DFT results

Formula & Symmetry & System & Functional & Remark & Result \\
\hline
D513 Ni2Al3(11-20) / 7.4 F atoms per nm² / D513 Ni2Al3(11-20) junction & - & stack given from the bottom upwards, close-packed rows aligned & DFT-r2SCAN & this method missed its lab check; an idealized interface; a lower structure may exist & work of separation (at the weakest cut) 2.00 J/m² \\
amorphous InGaZnO_x (In/Ga/Zn molar ratio 2/1/1) & - & H atom (neighbours Zn at 1.61 Å (which has 3 O), In at 2.09 Å (5 O); nearest O at 2.46 and 2.65 Å) at interstitial H (charge -1; as H on metal; nearest metals Zn at 1.6 Å, In at 2.1 Å, Ga at 2.7 Å, Zn at 2.8 Å and In at 3.2 Å) & LAK on r²SCAN geometries & such values missed their lab check, which had only other elements; a learned potential made the glass; usually not the lowest form at this charge & quadrupole coupling C_Q of ²H 0.064 MHz; field-gradient asymmetry η 0.22 \\
near-interface Si dangling bond (back bonds: 2 Si, 1 O) in HfO2 on Si(001) & - & 0.4 Å into the Si from interface 1, the upper (001) face of Si against HfO2, total charge 0, reaction: Si• + HF → Si-F + H & RPBE & one path at one site in one model; the released atom ends up bonded, not free; an end point may not be fully relaxed; the reactants have a lower arrangement; not checked against measurements & energy of the initial state relative to the neutral dangling bond alone and HF in the gas 0.50 eV \\
decomposition of chemisorbed or physisorbed CH3N(CH2)CH2CH2N(CH3)CH3 to surface-bound CH3N(CH2)CH2CHN(CH3)CH3 and H on Co/Si-terminated CoSi(100) & - & - & harmonic transition-state theory on optB88-vdW//rev-vdW-DF2 & the same calculation in rev-vdW-DF2 missed its lab check on barriers & log10 of the forward rate constant in s⁻¹ (200 °C) 4.3; log10 of the forward rate constant in s⁻¹ (300 °C) 6.2; log10 of the forward rate constant in s⁻¹ (400 °C) 7.6; log10 of the backward rate constant in s⁻¹ (300 °C, per site at unit coverages) 7.0 \\
wurtzite Al0.67Sc0.33N with C on 2.08% of the anion sites and O on 2.08% of the anion sites & - & stress-free, one quasi-random Al32Sc16CN46O cell & DFT-r2SCAN & - & longitudinal sound speed along c at open circuit 8.83 km/s \\
nitrogen incorporated in place of oxygen in an amorphous oxide of In, Ga and Zn in the atomic ratio 1:1:2 & - & site: O, original bond lengths: O–Zn 1.97 and 2.07 Å, O–In 2.13 and 2.29 Å & DD-PBE0 & a learned potential made the glass; not checked against measurements, and a related check on crystals missed; one site in one model & reaction energy of filling the O vacancy (negative if favourable) (from ½N2, charge 0 when empty and -1 when filled, Fermi level at the conduction band minimum) -0.02 eV; reaction energy of filling the O vacancy (negative if favourable) (from ½N2, charge +2 when empty and -1 when filled, Fermi level at the conduction band minimum) -1.74 eV \\
amorphous InGaZnO4 & - & O atom (bonded to 2 In and 1 Ga; 3.61 Å from the defect) at an O vacancy (charge +2; the missing O was bonded to 2 In and 1 Zn; nearest metals In at 2.2 Å, Ga at 2.4 Å, Zn at 2.7 Å, Ga at 3.0 Å and In at 3.0 Å) & LAK on r²SCAN geometries & such values missed their lab check; a learned potential made the glass; the sign means little, as η is near 1 & quadrupole coupling C_Q of ¹⁷O 3.84 MHz \\
N–Co pair (neutral atoms, isolated) & - & lowest electronic state found, unrestricted calculation & scalar-relativistic PBE0 & unlike r2SCAN's & net number of unpaired spins (0.9 Å apart) 0.00; net number of unpaired spins (1 Å apart) 0.00 \\
AlClF2 on the Al/Ni-terminated (110) surface of NiAl & - & - & r²SCAN+rVV10//rev-vdW-DF2 & the same calculation in rev-vdW-DF2 missed its lab check on binding energies & harmonic free energy of adsorption at 10 Pa (200 °C) -0.87 eV; harmonic free energy of adsorption at 10 Pa (300 °C) -0.60 eV; harmonic free energy of adsorption at 10 Pa (400 °C) -0.34 eV \\
MoH2Cp2 adsorbed on Mo(110) precovered with 6.8 O per nm² & - & supercell area of 1.75 nm² & rev-vdW-DF2 & - & net Bader charge on the adsorbate -1.18 e; work function change on adsorption -0.89 eV; highest harmonic wavenumber of the adsorbate 3174 cm-1 \\
gaseous HNO⁻ & - & doublet, anion of: nitroxyl & ωB97X-D3(BJ) & - & zero-point energy 0.348 eV \\
a-HfO2 surface, F surface density 6.7 nm⁻² & - & reaction Hf* + TMEDA(g) → Hf(TMEDA)* (TMEDA = tetramethylethylenediamine) at a top Hf atom (originally bonded to 5 F and 1 O), 1.19 nm² supercell & rev-vdW-DF2//r²SCAN+rVV10 & not checked against measurements; a state may be metastable; one patch of a glass that a learned potential made; the surface is metastable, as it has a lower form & reaction energy of the ligand's uptake -1.78 eV \\
Nd-doped antipolar orthorhombic Pbca HfO2 with 6.25% Nd on the cation sites and 1.56% charge-compensating O vacancies on the O sites & - & zero pressure, one Hf30Nd2O63 SQS & r²SCAN+rVV10 & - & mean Bader charge of Nd 2.21 e; mean Bader charge of Hf 2.73 e; mean Bader charge of O -1.37 e \\
a-SiO2 with a surface OH coverage of 4.1 per nm² & - & Mo(C6H6)2 adsorbed on a full inhibitor layer of (dimethylamino)trimethylsilane (bound by SiMe3(NMe2) + H* → SiC3H9* + C2H7N; 2.8 per nm²), less one molecule per cell,, surface cell area 1.45 nm² & r²SCAN+rVV10 & not checked against measurements; a structure isn't fully relaxed; one patch of a glass that a learned potential made; the slab has a lower form & molecular adsorption energy (negative if bound) -0.71 eV \\
half-Heusler MgNiSb & - & - & LAK & not checked against measurements & product ρλ of resistivity and mean free path (constant mean free path) 10.5 ×10⁻¹⁶ Ω m² \\
Ti6/Ru(0001) & - & most stable three-dimensional or standing geometry & r²SCAN+rVV10 & - & shortest Ti-Ti distance within the cluster 2.56 Å; shortest distance to a surface Ru atom 2.31 Å; net Bader charge on the cluster 4.44 e; net Hirshfeld spin moment on the cluster 3.1 μB; adhesion energy against the free cluster frozen in this shape (positive if bound) 21.23 eV \\
cubic Y2O3 & Ia-3 & Hf on Y's site next to N on O's site, charge +1, C1 symmetry, local vibrational mode: the only one, mainly a stretch of Hf-N & HSE06 at r²SCAN's lattice & its lab check passed, but had no case like this; may lie within the host's longitudinal optical band & harmonic wavenumber 643 cm-1 \\
HfO2:Ge (25 cat%) in the monoclinic P21/c phase & - & zero pressure, one Hf24Ge8O64 SQS & r²SCAN+rVV10 & not checked against measurements; the monoclinic phase is strongly distorted & shortest edge of the pseudocubic cell 4.973 Å; middle edge of the pseudocubic cell 5.011 Å; longest edge of the pseudocubic cell 5.343 Å \\
gaseous Al(SiH3)Cl2⁺ & - & doublet, cation of: dichloro(silyl)aluminium & ωB97X-D3(BJ) & - & zero-point energy 0.728 eV; lowest harmonic wavenumber 34 cm-1; highest harmonic wavenumber 2331 cm-1 \\
gas-phase reaction SiF3CH3 → CH3 + SiF3 & - & - & RPBE//PBE0-D3(BJ) & - & reaction enthalpy at 298 K 376.3 kJ/mol \\
amorphous InGaZnO_x (In/Ga/Zn molar ratio 2/1/2) & - & O atom (bonded to 2 In and 1 Zn at 2.00 to 2.09 Å), quenched sample no. 3, free of defects & HSE06 on r²SCAN geometries & such values missed their lab check; a learned potential made the glass & quadrupole coupling C_Q of ¹⁷O 4.90 MHz \\
CuAu-I ordered In0.5Ga0.5As & P-4m2, No. 115 & H-vacancy pair (H_i–V_As), In and Ga in alternate (001) planes (the real alloy is mostly random), charge +2, atom: As with 2 Ga at 2.49 Å and 2 In at 2.66 to 2.68 Å, 4.0 Å from the defect & HSE06 ΔSCF on r²SCAN geometries & such values missed their lab check; one k-point can split like atoms by about 0.3 eV & core-level As 3d binding-energy shift (relative to the perfect crystal) 0.55 eV \\
sapphire (aluminum oxide) & - & H interstitial defect (H_i), most stable configuration of each charge state & DD-r²SCAN & not checked against measurements & relaxation volume (charge +1, Fermi level at the valence band top) 3.0 Å³; relaxation volume (charge +1, Fermi level at the conduction band bottom) 11.0 Å³; slope of the formation energy with tensile biaxial strain in the (001) plane (charge +1, Fermi level at the valence band top) 24 meV/%; slope of the formation energy with tensile strain under uniaxial stress along [100] (charge +1, Fermi level at the valence band top, minimum over orientations) -22 meV/%; slope of the formation energy with tensile strain under uniaxial stress along [100] (charge +1, Fermi level at the valence band top, maximum over orientations) 31 meV/% \\
N-incorporated SiO2 on Si(110) & - & N dangling bond (backed by two Si) (charge 0; spin moment 1 μB; 0.2 Å into the Si from the interface; nearest its centre are N at 0.0 Å, Si at 1.7 Å and Si at 1.7 Å) in a stack & PBEsol on HSE06 geometries & atoms' shifts narrowly missed their lab check; one small model of the interface; the defect has rebonded away from its first site & initial-state Si 2p binding-energy shift caused by the defect (one atom 3.9 Å from the defect's centre) -0.09 eV; initial-state O 1s binding-energy shift caused by the defect (one atom 3.9 Å from the defect's centre) -0.30 eV; initial-state Si 2p binding-energy shift caused by the defect (one atom 4.0 Å from the defect's centre, the lower in value of 2 sorts there) 0.00 eV; initial-state Si 2p binding-energy shift caused by the defect (one atom 4.0 Å from the defect's centre, the higher in value of 2 sorts there) 0.07 eV \\
TiN (100), bare & - & bis(ethylcyclopentadienyl)ruthenium adsorbed on a full inhibitor layer of thiophene (bound by thiophene → C4H3S* + ½ H2; 3.9 per nm²), less one molecule per cell,, 1.78 nm² supercell, gas pressure 10 Pa & transition-state theory on r²SCAN+rVV10 & not checked against measurements; with estimated vibrations & log10 of the equilibrium fractional coverage by the intact molecule, ignoring reactions (250 °C) -3.6 \\
reaction Hf(HN(CH3)2)(N(CH3)2)2(NH)* → Hf(N(CH3)2)2(NH)* + HN(CH3)2* on Hf/N-terminated HfN(100) & - & - & harmonic transition-state theory on RPBE//rev-vdW-DF2 & the program warned about an electronic state & log10 of the forward rate constant in s⁻¹ (200 °C) -0.7; log10 of the forward rate constant in s⁻¹ (300 °C) 1.7; log10 of the forward rate constant in s⁻¹ (400 °C) 3.4; log10 of the backward rate constant in s⁻¹ (300 °C, per site at unit coverages) 2.9 \\
gas-phase dissociative ionization e⁻ + InMe2(NEtMe) → InMe(NEtMe) + CH3⁺ + 2 e⁻ & - & - & r²SCAN-D4//ωB97X-D3(BJ) & not checked against measurements & thermochemical threshold energy at 0 K 12.55 eV \\
reaction Al(CH3)(Cp)* → Al(Cp)* + CH3* on Al/Ir-terminated IrAl(110) & - & - & optB88-vdW//rev-vdW-DF2 & this method puts whole depositions too far uphill & reaction energy (each species adsorbed separately) 0.33 eV \\
amorphous InGaZnO_x (In/Ga/Zn molar ratio 1/3/6) & - & O atom (neighbours Ga at 1.86 Å (which has 4 O), Zn at 2.03 Å (4 O), Zn at 2.06 Å (4 O), Zn at 2.12 Å (4 O); 2.32 Å from the defect) at interstitial H (charge 0; as H on metal; nearest metals Zn at 1.8 Å, Zn at 1.8 Å, Zn at 2.1 Å, Zn at 2.4 Å and Ga at 3.0 Å) & LAK on r²SCAN geometries & a learned potential made the glass; the structure isn't a minimum in HSE06; this form is never the stable one in HSE06 & isotropic ¹⁷O hyperfine coupling -35.5 MHz; principal ¹⁷O hyperfine value (smallest in size) -20.5 MHz; principal ¹⁷O hyperfine value (middle in size) -20.9 MHz; principal ¹⁷O hyperfine value (largest in size) -65.1 MHz \\
Sc–Ru pair (neutral atoms, isolated) & - & classical trajectories on the repulsive branch of the lowest potential curve found, at the stated c.m. energy & scalar-relativistic MP2 & not checked against measurements; less sure, as one determinant describes the pair poorly; far from CCSD(T), as second order isn't enough & momentum-transfer cross section (at 100 eV) 3.60 Å²; momentum-transfer cross section (at 300 eV) 2.36 Å²; momentum-transfer cross section (at 1000 eV) 1.33 Å²; momentum-transfer cross section (at 3000 eV) 0.671 Å² \\
reaction NH3* + F* → NH2* + HF* on Rh(111) precovered with 6.0 N per nm² & - & supercell area of 1.01 nm² & optB88-vdW//rev-vdW-DF2 & the same calculation in rev-vdW-DF2 missed its lab check on clean surfaces' barriers; the layer has a lower arrangement that the search missed; a lower minimum lies just before the saddle & activation barrier from the separately adsorbed reactants 0.95 eV \\
TiCl4 on the fluorinated rutile GeO2(110) surface carrying 5.6 terminal and 5.6 bridging F atoms per nm² & - & coverage 0.93 × 10¹⁴ cm⁻², molecular state & RPBE-D3//r²SCAN+rVV10 & not checked against measurements; depends on the slab's thickness & adsorption energy (negative if bound) -0.33 eV \\